formula & symmetry & functional & result \\
\hline
Ba4OSe3 & #166 & SevenNet-l3i5 (machine-learned potential) & Voigt–Reuss–Hill shear modulus 8.12 GPa; polycrystalline Young's modulus (Hill) 22.62 GPa; elastic stiffness c11 42.92 GPa; elastic stiffness c12 38.46 GPa; elastic stiffness c13 24.20 GPa; elastic stiffness c33 59.01 GPa \\
MgZrSiO5 & #9 & MACE-MPA-0 (machine-learned potential) & Voigt–Reuss–Hill shear modulus 58.01 GPa; polycrystalline Young's modulus (Hill) 147.4 GPa; νH 0.271; polycrystalline longitudinal elastic wave velocity vl 7.120 km/s; S-wave velocity of the polycrystalline material 3.994 km/s; ΘD (elastic) 566.3 K \\
Li2ZnSiS4 & Pmn21 & DFT (PBEsol) & Voigt–Reuss–Hill shear modulus 19.44 GPa; polycrystalline Young's modulus (Hill) 51.32 GPa; νH 0.320; polycrystalline longitudinal elastic wave velocity vl 5.337 km/s; S-wave velocity of the polycrystalline material 2.747 km/s \\
Be5Zr & #191 & PET-OMAD-S (machine-learned potential) & Voigt–Reuss–Hill shear modulus 97.88 GPa; polycrystalline Young's modulus (Hill) 228.0 GPa; elastic stiffness c11 211.0 GPa; elastic stiffness c12 86.55 GPa; elastic stiffness c13 40.98 GPa; elastic stiffness c33 260.0 GPa \\
Mg3ZnGe4As8 & P1 & PET-OMat-S (machine-learned potential) & Voigt–Reuss–Hill shear modulus 27.00 GPa; polycrystalline Young's modulus (Hill) 69.12 GPa; highest phonon frequency at q = 0 for the cell used in the calculation 288.6 1/cm; energy relative to the composition-weighted average of ZnGeAs2 and MgGeAs2 in their Pna21 forms 5.041 meV per atom; νH 0.280; polycrystalline longitudinal elastic wave velocity vl 4.562 km/s \\
Cu2CdSnS2Se2 & #5 & DFT (PBEsol) & Voigt–Reuss–Hill shear modulus 23.38 GPa; polycrystalline Young's modulus (Hill) 62.97 GPa; νH 0.347; polycrystalline longitudinal elastic wave velocity vl 4.292 km/s; S-wave velocity of the polycrystalline material 2.080 km/s; ΘD (elastic) 247.3 K \\
KRbLaBiSe4 & #10 & PET-MAD-S 1.6 (machine-learned potential) & Voigt–Reuss–Hill shear modulus 18.87 GPa; polycrystalline Young's modulus (Hill) 47.61 GPa; highest phonon frequency at q = 0 for the cell used in the calculation 157.9 1/cm; energy relative to the composition-weighted average of Rb2LaBiSe4 and K2LaBiSe4 in their P2/m forms 5.659 meV per atom; νH 0.262; polycrystalline longitudinal elastic wave velocity vl 3.407 km/s \\
BeHg3S2Se2 & #42 & PET-MAD-S 1.6 (machine-learned potential) & Voigt–Reuss–Hill shear modulus 21.52 GPa; polycrystalline Young's modulus (Hill) 57.35 GPa; highest phonon frequency at q = 0 for the cell used in the calculation 553.9 1/cm; energy relative to the composition-weighted average of Be2SSe and Hg2SSe in their P-4m2 forms 5.955 meV per atom; νH 0.332; polycrystalline longitudinal elastic wave velocity vl 3.461 km/s \\
Ba2Ca3Ge & #166 & PET-MAD-S 1.6 (machine-learned potential) & Voigt–Reuss–Hill shear modulus 6.19 GPa; polycrystalline Young's modulus (Hill) 16.41 GPa; elastic stiffness c11 23.10 GPa; elastic stiffness c12 14.00 GPa; elastic stiffness c13 9.62 GPa; elastic stiffness c33 28.22 GPa \\
PtGaF6 & #12 & rVV10 & Voigt–Reuss–Hill shear modulus 21.78 GPa; polycrystalline Young's modulus (Hill) 56.50 GPa; νH 0.297 \\
ordered InP0.5As0.25Sb0.25 & #82 & PET-OMAD-S (machine-learned potential) & Voigt–Reuss–Hill shear modulus 26.04 GPa; polycrystalline Young's modulus (Hill) 67.21 GPa; elastic stiffness c11 75.84 GPa; elastic stiffness c12 42.15 GPa; elastic stiffness c13 42.41 GPa; elastic stiffness c33 75.21 GPa \\
ZrTaSi & #69 & PET-OMAD-S (machine-learned potential) & Voigt–Reuss–Hill shear modulus 91.18 GPa; polycrystalline Young's modulus (Hill) 228.2 GPa; total-energy difference E − E_P4/nmm 29.39 meV per atom; νH 0.251; polycrystalline longitudinal elastic wave velocity vl 5.318 km/s; S-wave velocity of the polycrystalline material 3.066 km/s \\
PdNiSi & #129 & PET-OMat-S (machine-learned potential) & Voigt–Reuss–Hill shear modulus 60.94 GPa; polycrystalline Young's modulus (Hill) 164.6 GPa; elastic stiffness c11 224.0 GPa; elastic stiffness c12 164.3 GPa; elastic stiffness c13 141.5 GPa; elastic stiffness c33 321.6 GPa \\
TlPO4 (thallium(III) phosphate) & #63 & DFT (PBEsol) & Voigt–Reuss–Hill shear modulus 34.34 GPa; polycrystalline Young's modulus (Hill) 88.75 GPa; νH 0.292; polycrystalline longitudinal elastic wave velocity vl 4.310 km/s; S-wave velocity of the polycrystalline material 2.336 km/s \\
Ti4ZrC4 & #87 & GFN1-xTB (tight binding) & Voigt–Reuss–Hill shear modulus 110.2 GPa; polycrystalline Young's modulus (Hill) 282.6 GPa; elastic stiffness c11 368.2 GPa; elastic stiffness c12 127.0 GPa; elastic stiffness c13 141.9 GPa; elastic stiffness c33 391.4 GPa \\
Cd2Be2S3Se & Pmm2 & PET-OMat-S (machine-learned potential) & Voigt–Reuss–Hill shear modulus 30.29 GPa; polycrystalline Young's modulus (Hill) 78.82 GPa; νH 0.301; polycrystalline longitudinal elastic wave velocity vl 5.009 km/s; S-wave velocity of the polycrystalline material 2.671 km/s; ΘD (elastic) 324.9 K \\
Hg2Cd4SeTe5 & #156 & SOGGA & Voigt–Reuss–Hill shear modulus 12.99 GPa; polycrystalline Young's modulus (Hill) 35.47 GPa; elastic stiffness c11 61.80 GPa; elastic stiffness c12 37.60 GPa; elastic stiffness c13 30.54 GPa; elastic stiffness c33 73.02 GPa \\
Hf2Sn2O & #123 & MACE-MPA-0 (machine-learned potential) & Voigt–Reuss–Hill shear modulus 34.53 GPa; polycrystalline Young's modulus (Hill) 92.97 GPa; elastic stiffness c11 113.9 GPa; elastic stiffness c12 70.44 GPa; elastic stiffness c13 84.24 GPa; elastic stiffness c33 280.1 GPa \\
Y3BiO2S4 & #8 & SevenNet-0 (machine-learned potential) & Voigt–Reuss–Hill shear modulus 26.65 GPa; polycrystalline Young's modulus (Hill) 72.36 GPa; highest phonon frequency at q = 0 for the cell used in the calculation 513.7 1/cm; νH 0.358; polycrystalline longitudinal elastic wave velocity vl 4.798 km/s; S-wave velocity of the polycrystalline material 2.259 km/s \\
ordered SrCdSi0.25Ge0.75 & #107 & SevenNet-0 (machine-learned potential) & Voigt–Reuss–Hill shear modulus 14.70 GPa; polycrystalline Young's modulus (Hill) 39.70 GPa; elastic stiffness c11 59.46 GPa; elastic stiffness c12 37.91 GPa; elastic stiffness c13 35.79 GPa; elastic stiffness c33 58.79 GPa \\
TaRu2 & #65 & PET-OMat-S (machine-learned potential) & Voigt–Reuss–Hill shear modulus 94.56 GPa; polycrystalline Young's modulus (Hill) 252.1 GPa; νH 0.333; polycrystalline longitudinal elastic wave velocity vl 5.213 km/s; S-wave velocity of the polycrystalline material 2.608 km/s; ΘD (elastic) 351.2 K \\
Mg2CuGaSe4 & #121 & PET-OMAD-S (machine-learned potential) & Voigt–Reuss–Hill shear modulus 19.58 GPa; polycrystalline Young's modulus (Hill) 52.48 GPa; elastic stiffness c11 69.88 GPa; elastic stiffness c12 46.09 GPa; elastic stiffness c13 46.67 GPa; elastic stiffness c33 73.53 GPa \\
RhZn2Al6 & #189 & MACE-MPA-0 (machine-learned potential) & Voigt–Reuss–Hill shear modulus 30.07 GPa; polycrystalline Young's modulus (Hill) 80.87 GPa; elastic stiffness c11 152.9 GPa; elastic stiffness c12 75.42 GPa; elastic stiffness c13 67.54 GPa; elastic stiffness c33 89.82 GPa \\
V3ZnC2 & #194 & PET-MAD-S 1.6 (machine-learned potential) & Voigt–Reuss–Hill shear modulus 128.0 GPa; polycrystalline Young's modulus (Hill) 304.7 GPa; elastic stiffness c11 372.9 GPa; elastic stiffness c12 77.74 GPa; elastic stiffness c13 73.57 GPa; elastic stiffness c33 289.1 GPa \\
Cu2ZnIn2Se5 & #8 & DFT (PBEsol) & Voigt–Reuss–Hill shear modulus 23.57 GPa; polycrystalline Young's modulus (Hill) 62.88 GPa; νH 0.334; polycrystalline longitudinal elastic wave velocity vl 4.066 km/s; S-wave velocity of the polycrystalline material 2.031 km/s; ΘD (elastic) 236.0 K \\
ordered In0.75Al0.25Sb0.25As0.75 & #6 & DFT (PBEsol) & Voigt–Reuss–Hill shear modulus 26.98 GPa; polycrystalline Young's modulus (Hill) 69.53 GPa; highest phonon frequency at q = 0 for the cell used in the calculation 338.0 1/cm; energy relative to the composition-weighted average of In3AlAs4 and In3AlSb4 in their Pmm2 forms 13.58 meV per atom; νH 0.289; empirically predicted hardness HV 4.074 GPa \\
ordered GaTe0.75Se0.25 & #6 & PET-OMAD-S+D3(BJ) (machine-learned potential) & Voigt–Reuss–Hill shear modulus 20.84 GPa; polycrystalline Young's modulus (Hill) 52.15 GPa; highest phonon frequency at q = 0 for the cell used in the calculation 290.5 1/cm; energy relative to the composition-weighted average of GaSe and GaTe in their R3m forms 14.71 meV per atom; νH 0.251 \\
Ag2CuAl3 & Pm & PET-OMat-S (machine-learned potential) & Voigt–Reuss–Hill shear modulus 27.16 GPa; polycrystalline Young's modulus (Hill) 74.35 GPa; νH 0.369; polycrystalline longitudinal elastic wave velocity vl 4.554 km/s; S-wave velocity of the polycrystalline material 2.077 km/s; ΘD (elastic) 277.6 K \\
BaCaZnSb2 & Cmc21 & SevenNet-0 (machine-learned potential) & Voigt–Reuss–Hill shear modulus 11.86 GPa; polycrystalline Young's modulus (Hill) 31.60 GPa; νH 0.332; polycrystalline longitudinal elastic wave velocity vl 3.064 km/s; S-wave velocity of the polycrystalline material 1.537 km/s; ΘD (elastic) 161.4 K \\
ordered Mg0.75Hg0.25S0.5Se0.5 & #25 & PET-OMAD-S (machine-learned potential) & Voigt–Reuss–Hill shear modulus 14.38 GPa; polycrystalline Young's modulus (Hill) 39.46 GPa; highest phonon frequency at q = 0 for the cell used in the calculation 331.4 1/cm; νH 0.372; polycrystalline longitudinal elastic wave velocity vl 4.131 km/s; S-wave velocity of the polycrystalline material 1.865 km/s \\
ordered Si0.5Ge2.5P4 & #9 & PET-MAD-S 1.6 (machine-learned potential) & Voigt–Reuss–Hill shear modulus 29.75 GPa; polycrystalline Young's modulus (Hill) 74.61 GPa; highest phonon frequency at q = 0 for the cell used in the calculation 498.1 1/cm; energy relative to the composition-weighted average of Si3P4 and Ge3P4 in their P31c forms 0.851 meV per atom; νH 0.254; polycrystalline longitudinal elastic wave velocity vl 5.120 km/s \\
In2SiGeO7 & Imma & MACE-MPA-0 (machine-learned potential) & Voigt–Reuss–Hill shear modulus 79.61 GPa; polycrystalline Young's modulus (Hill) 211.1 GPa; highest phonon frequency at q = 0 for the cell used in the calculation 811.6 1/cm; νH 0.326; polycrystalline longitudinal elastic wave velocity vl 6.929 km/s; S-wave velocity of the polycrystalline material 3.520 km/s \\